Formula  Symmetry  Case  Theory  Remark  Defect formation enthalpy ΔH$_{f}$ [eV]
trigonal Ba$_{2}$Ag  P31m  neutral Ag vacancy (site 1 of 2), in the barium-rich limit, using a cell of 27 atoms  r²SCAN  doubtful: it includes the strain energy of another functional's geometry  0.50
Mg12InSn3  P4/mmm  neutral Sn-on-Mg antisite (site 3 of 5), 32-atom cell, from the pure elements  GGA-PBEsol  -  0.10
SnSi5  P3m1  neutral H interstitial, 36-atom cell, Sn-rich  r²SCAN  -  1.59
tetragonal Mg$_{2}$Rh$_{2}$Si  P4/mbm  neutral Rh vacancy, 40-atom supercell, referenced to the pure elements  GGA-PBEsol  -  2.09
HfZrTaS6  P312  neutral O interstitial, 27-atom cell, from the pure elements  rVV10  -  -1.77
Ag3Cu  P4/nmm  neutral Ag vacancy (site 2 of 3), 32-atom cell, Cu-rich  PET-OMat-S (machine-learned potential)  -  0.71
rhombohedral Ga$_{8}$NP$_{7}$  R3  neutral antisite P on the Ga sublattice (site 1 of 4), 32-atom supercell, referenced to the pure elements  GGA-PBEsol  -  1.29
rhombohedral CaYSeS  R3m  neutral Se vacancy, 28-atom supercell, referenced to the pure elements  GGA-PBEsol  -  4.28
Mg2GdNi9  R-3m  neutral Ni vacancy (site 3 of 3), 36-atom cell, from the pure elements  GGA-PBEsol  -  1.66
orthorhombic PbCdSn$_{2}$Se$_{4}$  Pmmm  neutral antisite Cd on the Sn sublattice, 32-atom supercell, referenced to the pure elements  GGA-PBEsol  -  -0.03
Mg9LaRh3  P-1  neutral Rh-on-Mg antisite (next to 8 Mg and 2 Rh), 26-atom cell, from the pure elements  MACE-MPA-0 (machine-learned potential)  -  -0.85
In6P5Sb  P3m1  neutral P vacancy (site 5 of 5), 36-atom cell, from the pure elements  GGA-PBEsol  -  1.43
Sr2SnO4  Pbam  neutral Sr interstitial, 28-atom cell, from the pure elements  GGA-PBEsol  -  3.10
W2MoAl3N6  P3m1  neutral W vacancy (site 1 of 2), 48-atom cell, from the pure elements  r²SCAN+rVV10  doubtful: the cells may differ in a second way, such as a distortion that only some of them made, so their differences needn't come from the stated change  2.03
trigonal Zr$_{2}$SnPtSe$_{8}$  P3m1  neutral Se vacancy (site 1 of 8), 36-atom supercell, referenced to the pure elements  r²SCAN+D3(BJ)  -  3.54
rhombohedral Cs$_{3}$RhF$_{6}$  R$\bar{3}$  neutral native Rh interstitial, 30-atom supercell, referenced to the pure elements  BLYP  doubtful: it includes the strain energy of another functional's geometry  4.65
trigonal Ca$_{3}$AuSn$_{3}$Ge$_{2}$  P31m  neutral Sn vacancy, 27-atom supercell, referenced to the pure elements  LDA  doubtful: it includes the strain energy of another functional's geometry  1.05
monoclinic InGa$_{5}$As$_{5}$Sb  Pm  neutral Ga vacancy (site 2 of 5), 24-atom supercell, referenced to the pure elements  SCAN+rVV10  doubtful: it includes the strain energy of another functional's geometry  3.20
monoclinic In$_{2}$BiSbTe$_{4}$  P2/m  neutral Sb vacancy, 32-atom supercell, referenced to the pure elements  PBEsol+D3(BJ)  doubtful: it includes the strain energy of another functional's geometry  0.77
trigonal Y$_{3}$As$_{2}$Bi  P$\bar{3}$m1  neutral Bi vacancy, 24-atom supercell, referenced to the pure elements  OFR2  doubtful: it includes the strain energy of another functional's geometry  2.61
CdZn2SeTe2  I-4m2  neutral Zn-on-Cd antisite, 30-atom cell, from the pure elements  PET-OMat-S (machine-learned potential)  -  -0.07
AcFBrI  -  neutral I-on-Br antisite in a sheet, 36-atom cell, from the pure elements  r²SCAN  -  0.61
rhombohedral B$_{5}$N$_{3}$P$_{2}$  R3m  neutral N vacancy (site 3 of 3), 40-atom supercell, referenced to the pure elements  PET-OMAD-S (machine-learned potential)  -  4.10
tetragonal RuCuZn$_{2}$  P4/mmm  neutral Cu vacancy, 32-atom supercell, referenced to the pure elements  vdW-DF-cx  doubtful: it includes the strain energy of another functional's geometry  1.30